Task: estimate the DFT-r2SCAN result for C replacing La in hexagonal lanthanum oxide (charge +1, at a 4-fold site of O, 4-fold site of O and a 4-fold site of O, C1 symmetry, local vibrational mode: the 6th highest of 6, mostly of atoms other than the defect's C) (remark: the structure may be metastable in r2SCAN).
Answer: share of the mode's kinetic energy (on an O 1.31 Å from the defect's C) 0.38, share of the mode's kinetic energy (on an O 1.30 Å from the defect's C, the higher in share of 2 such) 0.30, share of the mode's kinetic energy (on an O 1.30 Å from the defect's C, the lower in share of 2 such) 0.25 and share of the mode's kinetic energy (on the defect's C) 0.07

Task: estimate the rev-vdW-DF2 result for the band of the O-H stretch of OH bonded to Ru and Si (one mode per cell) at the reacting site before the step O-Ru(C5H5)* + H2O → O-Ru(OH)* + CpH (earlier: RuCp2 binds at O-H and loses Cp as CpH) on hydroxylated α-cristobalite SiO<sub>2</sub>(101) (single silanols, 4.9 OH/nm²) (1.6 nm² cell) (remark: not checked against measurements).
Answer: infrared intensity (per cell, field normal to the surface) 6.5 km/mol

Q: What does DFT-r2SCAN give for Sr on Hf's site next to a vacancy of O in monoclinic HfO2 [P21/c] (on the O site with 3 Hf neighbours at a mean 2.08 Å, net spin 0 μB at charge +2 and 1 μB at charge +1, in a metastable form at charge +2) (remark: may be a broken-symmetry spin state; one charge is never the lowest (negative U); one charge would lose its carrier to a band; the host also self-traps holes; such energies were too low in their lab check)?
A: The vertical photoionization energy (hole release from charge +2) is 0.22 eV.

Task: estimate the DFT-HSE06 result for Ba-doped, O-deficient tetragonal Hf<sub>0.75</sub>Zr<sub>0.25</sub>O<sub>2</sub> (P42/nmc) with Ba on 6.25% of cation sites and compensating vacancies on 3.12% of O sites (stress-free, one quasi-random Hf23Zr7Ba2O62 cell) (remark: the same calculation in r2SCAN+rVV10 missed its lab check; the tetragonal cell is distorted, and is tetragonal only on average; linear only in small fields).
Answer: mean static permittivity (at fixed strain) 27.5, lowest principal static permittivity (at fixed strain) 22.6, middle principal static permittivity (at fixed strain) 28.3 and highest principal static permittivity (at fixed strain) 31.7

Q: What does r2SCAN+rVV10 give for the antipolar Pbca phase of ZrO<sub>2</sub> with Sr and Nb substituted on 3.12% and 6.25% of the cation sites, respectively (stress-free, one quasi-random Zr29Nb2SrO64 cell) (remark: not checked against measurements)?
A: The energy relative to the polar Pca21 phase is -14.7 meV per formula unit.

Task: estimate the DFT (LDA) result for Mg-doped polar orthorhombic HfO<sub>2</sub> (Pca2₁) with Mg on 3.12% of cation sites and charge-compensating vacancies on 1.56% of O sites ((001) film at +2% biaxial strain, one quasi-random Hf31MgO63 cell, uniform polarization reversal through the tetragonal structure) (remark: not checked against measurements; the tetragonal structure is no minimum here, so the path may pass by others).
Answer: energy of the reversed state relative to the start, with the dopants left in place 7.9 meV per formula unit and spontaneous polarization (half the charge switched along c) 47.1 μC/cm²

Q: What does DFT-HSE06 give for Tc replacing Al in wurtzite aluminum nitride [P6<sub>3</sub>mc] (charge +1, spin 1/2, about Cs symmetry, nucleus: Al with 4 N at 1.86 to 1.92 Å, 3.14 Å from the atom with the most spin, mean of 2 alike)?
A: The quadrupole coupling eQVzz/h of ²⁷Al is 5.33 MHz, the field-gradient asymmetry η is 0.53, the net spin on the atom (in its Voronoi cell) is 0.004 electrons, the net s spin on the atom (in its PAW sphere) is 0.001 electrons, the net p spin on the atom (in its PAW sphere) is 0.002 electrons and the net d spin on the atom (in its PAW sphere) is 0.001 electrons.

Task: estimate the DFT-HSE06 result for As on Ga's site next to Ga on As's site in zinc-blende GaAs [F-43m] (charge -1, spin 1/2, about C3v symmetry, nucleus: Ga with 4 As at 2.44 to 2.46 Å, 2.46 Å from the atom with the most spin, mean of 6 alike) (remark: this charge is never the stable one; rough, as it's sensitive to the k-mesh; the isotropic part lacks core polarization).
Answer: principal ⁶⁹Ga hyperfine value (smallest in size) 31.9 MHz, principal ⁶⁹Ga hyperfine value (middle in size) 33.6 MHz and principal ⁶⁹Ga hyperfine value (largest in size) 40.9 MHz

Q: What does PBE0-D3(BJ)/SMD//B3LYP-D4 give for H<sub>3</sub>PO<sub>4</sub>-mediated Si–O bond scission in the SiO<sub>2</sub> model cluster Si(OH)<sub>2</sub>F-OSi(OH)<sub>3</sub> in water (2 further explicit waters, etchant at 1 mol/L, associative path) (remark: this method missed its lab check)?
A: The Gibbs energy of the reactant complex relative to the separated reactants (25 °C) is -11.3 kJ/mol, the Gibbs energy of the first transition state relative to the separated reactants (Si-O forms, 25 °C) is 28.9 kJ/mol, the Gibbs energy of the intermediate relative to the separated reactants (adduct, 25 °C) is 20.2 kJ/mol, the Gibbs energy of the second transition state relative to the separated reactants (Si-O breaks and H transfer, 25 °C) is 45.0 kJ/mol and the Gibbs energy of the product complex relative to the separated reactants (25 °C) is 11.5 kJ/mol.

Q: What does r2SCAN+rVV10 give for HfO<sub>2</sub>:(Mg,Ta) in the polar Pca2₁ phase, on 3.12% and 6.25% of cation sites respectively (stress-free, one quasi-random Hf29Ta2MgO64 cell, uniform polarization reversal with oxygen crossing the cation planes, through Pbcm) (remark: this method missed its lab check; real films switch at far lower fields)?
A: The intrinsic coercive field from the path's steepest slope (forward) is 17.2 MV/cm and the intrinsic coercive field from the path's steepest slope (backward) is 17.2 MV/cm.

Task: estimate the transition-state theory on PBEsol result for a single Hf adatom at an A step (with a square microfacet) of Pd(111) (remark: the same calculation in r2SCAN+rVV10 missed its lab check on barriers; the adatom is metastable, as it's lower once it enters or rearranges the surface).
Answer: rate per path of hopping along the step's foot (25 °C) 54 s⁻¹, rate per path of hopping along the step's foot (100 °C) 7600 s⁻¹, rate per path of hopping along the step's foot (250 °C) 2.2e+06 s⁻¹ and rate per path of hopping along the step's foot (400 °C) 4.9e+07 s⁻¹

Q: What does HISS give for a nitrogen dangling bond with three Ga neighbours plus an added F atom, near the interface of SiO<sub>2</sub> grown on the polar faces of GaN (1.1 Å into the GaN from interface 2, the N face, (000-1), of GaN against SiO2) (remark: one site in one model; the site was built around H, so may be tight; a lower structure may be missing; a nearby site is lower; a lower state of another sort isn't counted; not checked against measurements)?
A: The binding energy (positive if bound) relative to a free F atom (charge 0 before and after) is 1.29 eV.

Task: estimate the ωB97X-D3(BJ) result for the reactant complex of the gas-phase protolysis YCl3 + (CH3)2NNH2 → Y(CH3N(CH3)NH)Cl2 + HCl (singlet).
Answer: H-Cl distance (bond that the reaction forms) 2.76 Å and H-Cl Mayer bond order (bond that the reaction forms) 0.03

Task: estimate the RPBE result for W at the Σ19 (331) symmetric tilt boundary about the [1-10] axis in fcc Cu (one solute atom per 1.11 nm²) (remark: the same calculation in r2SCAN missed its lab check).
Answer: segregation energy from a substitutional site in bulk Cu (negative if bound) (most stable site) -0.27 eV

Task: estimate the ωB97M-V/SMD//B3LYP-D4 result for Ga–N bond cleavage in Ga(OH)<sub>2</sub>(H<sub>2</sub>O)-NHGa(OH)<sub>2</sub>(H<sub>2</sub>O) (GaN cluster model) by HF<sub>2</sub>⁻ and NH<sub>4</sub>⁺ in aqueous solution (3 further explicit waters, etchant at 1 mol/L, its parts already together, a path on which the metal first binds the new group) (remark: this method missed its lab check; includes the metal's uptake of water; the metal may hold too few waters; forms with a further bridge, which can be much lower, were left out).
Answer: electronic energy of the first transition state relative to the separated reactants (Ga-F forms) -87.9 kJ/mol

Task: estimate the DFT-r2SCAN result for the F-43m ZnSe host with bromine incorporated at 3.12% of the selenium lattice positions (6.9×10²⁰ cm⁻³) (periodic array of neutral dopants, at the undoped r2SCAN lattice) (remark: not checked against measurements; rough, as the carriers share unlike valleys).
Answer: mean linear lattice strain if the cell were freed 0.436 %, linear lattice strain per dopant density 6.35 Å³ and calculated change in the band gap from the dopants' lattice strain alone -0.056 eV

Q: What does DFT-r2SCAN give for In substituting for Ga at the P core of a 90° Shockley partial in GaP (gallium phosphide) [F-43m] (Burgers vector 1/6⟨112⟩, line along ⟨110⟩, glide plane (111), core structure: glide set, with the double-period reconstruction, one defect per 15.4 Å of line) (remark: not checked against measurements; includes the potential of a charged line, which depends on the cell)?
A: The transition level above the bulk valence band (0/-2, at the core) is 0.74 eV.

Task: estimate the r2SCAN+rVV10 + SOC result for an adatom of Ti on free-standing monolayer TiS3 (remark: depends on the cell's size; such values missed their lab check).
Answer: transition level above valence band (+2/+1) -0.37 eV, transition level below conduction band (+2/+1) 0.89 eV and transition level relative to the vacuum level (+2/+1) -5.96 eV

Q: What does LAK on r2SCAN geometries give for an O atom (bonded to 1 In and 2 Ga; 3.88 Å from the defect) at an O vacancy with one H 2.6 Å away (charge -1; as H on metal; the missing O was bonded to 3 In; the metals nearest to the vacant site are In at 1.5 Å, In at 2.0 Å, In at 2.3 Å, Ga at 3.1 Å and Zn at 3.2 Å) in amorphous In-Ga-Zn-O (In:Ga:Zn = 2:3:1) (remark: such values missed their lab check; a learned potential made the glass; metals trap two of the electrons, and in HSE06 such forms are almost never as stable as charge +1)?
A: The quadrupole coupling C_Q of ¹⁷O is -5.32 MHz.

Task: estimate the r2SCAN on HSE06 geometries result for the N-N pair (N<sub>O</sub>–N<sub>O</sub>) in monoclinic zirconia (charge -1, spin 1/2, on the O site with 4 Zr at a mean 2.21 Å and the O site with 4 Zr at a mean 2.21 Å, about Ci symmetry, nucleus: O with 3 Zr at 2.04 to 2.13 Å, 2.97 Å from the atom with the most spin, mean of 2 alike) (remark: this charge is never the stable one).
Answer: quadrupole coupling eQVzz/h of ¹⁷O -0.47 MHz and net spin on the atom (in its Voronoi cell) 0.007 electrons

Task: estimate the r2SCAN+rVV10 result for the reaction O(surface) + Cl2(g) → 2 Cl(surface) + 1/2 O2(g) on initially bare α-Al2O3(1-102), after replacing 4.1 O per nm² by 2 Cl each (1.22 nm² cell) (remark: not checked against measurements; a rebuilt layer, which a real surface needn't reach).
Answer: mean reaction energy (from zero up to this coverage) -0.61 eV

Q: What does DFT-r2SCAN give for nickel diffusion in bulk face-centered cubic rhodium (remark: this method missed its lab check)?
A: The activation energy including any defect formation is 3.43 eV.

Q: What does harmonic transition-state theory on rev-vdW-DF2 give for the reaction [CH3][N]1[SiH2]2[N]([CH3])[C]12[CH3]* → [CH3][N]1[SiH]2[N]([CH3])[C]12[CH3]* + H* on Ni/Si-terminated NiSi(010) (axes b < a < c) (remark: this method missed its lab check on barriers; a bond is so stretched that an adsorbate may be little more than its pieces)?
A: The log10 of the forward rate constant in s⁻¹ (200 °C) is 11.5, the log10 of the forward rate constant in s⁻¹ (300 °C) is 11.8 and the log10 of the forward rate constant in s⁻¹ (400 °C) is 12.1.

Task: estimate the ωB97X-D3(BJ) result for the gas-phase protolysis PtH(CH3)(cod) + H2 → PtH2(cod) + CH4 (cod: 1,5-cyclooctadiene).
Answer: transition-state entropy at 298 K and 1 bar (relative to the separated reactants, singlet path, step 2 of 2) -123.4 J/(mol K) and zero-point contribution to the transition-state enthalpy (relative to the separated reactants, singlet path, step 2 of 2) 14.4 kJ/mol